{"formula": "NiAuSn6", "sg": "R-3", "xc": "r2SCAN+rVV10", "electronic DOS in a window of about ±0.2 eV centered on the Fermi energy [states/eV per atom]": 0.379}
{"formula": "Sr2PdCuAs4", "sg": "Amm2", "case": "(010) surface, 11.0 Å film", "xc": "HSE06", "remark": "doubtful", "electronic DOS in a window of about ±0.2 eV centered on the Fermi energy [states/eV per atom]": 0.415}
{"formula": "MoMnAs", "case": "film, in (110) orientation,, around 8 Å in thickness, indices relative to the ordered structure's axes, outermost Mn exchanged for Fe", "xc": "GGA-PBEsol", "electronic DOS in a window of about ±0.2 eV centered on the Fermi energy [states/eV per atom]": 0.530}
{"formula": "CoNi2", "sg": "P-3m1", "case": "(0001) surface plane, 12.0 Å thick", "xc": "PBEsol+SOC", "electronic DOS in a window of about ±0.2 eV centered on the Fermi energy [states/eV per atom]": 1.302, "largest local spin magnetic moment μ_spin [Bohr magnetons]": 1.713, "largest magnitude of the atomic orbital moment μL [Bohr magnetons]": 0.074}
{"formula": "NiCu", "sg": "R-3m", "xc": "r²SCAN", "electronic DOS in a window of about ±0.2 eV centered on the Fermi energy [states/eV per atom]": 0.909, "Fermi velocity averaged over the Fermi surface [10⁵ m/s]": 3.280, "spin polarization near EF [%]": -66.44, "largest local spin magnetic moment μ_spin [Bohr magnetons]": 0.692}
{"formula": "MgPtAgGa", "sg": "F-43m", "case": "(110) surface plane, 11.1 Å thick", "xc": "HSE06", "electronic DOS in a window of about ±0.2 eV centered on the Fermi energy [states/eV per atom]": 0.269}
{"formula": "ZrTa2Nb3", "sg": "P4/mmm", "case": "(110) surface, 4.7 Å film", "xc": "r²SCAN", "remark": "doubtful", "electronic DOS in a window of about ±0.2 eV centered on the Fermi energy [states/eV per atom]": 1.288}
{"formula": "Zr3GaO", "sg": "Cmcm", "case": "(100) surface, 5.2 Å film", "xc": "r²SCAN", "electronic DOS in a window of about ±0.2 eV centered on the Fermi energy [states/eV per atom]": 0.967}
{"formula": "SrTl", "sg": "Pm-3m", "case": "(110) surface plane, 11.4 Å thick", "xc": "r²SCAN", "electronic DOS in a window of about ±0.2 eV centered on the Fermi energy [states/eV per atom]": 0.623}
{"formula": "ScPtSn", "sg": "P6_3mc", "case": "(11-20) surface plane, 9.0 Å thick", "xc": "r²SCAN", "electronic DOS in a window of about ±0.2 eV centered on the Fermi energy [states/eV per atom]": 0.614}
{"formula": "TiPt8", "case": "(100) film, about 8 Å thick, with Pd for the outermost Pt", "xc": "LDA+SOC", "electronic DOS in a window of about ±0.2 eV centered on the Fermi energy [states/eV per atom]": 1.097}
{"formula": "W3Mo4", "sg": "C2/m", "case": "(110) surface plane, 4.3 Å thick", "xc": "r²SCAN", "electronic DOS in a window of about ±0.2 eV centered on the Fermi energy [states/eV per atom]": 1.035}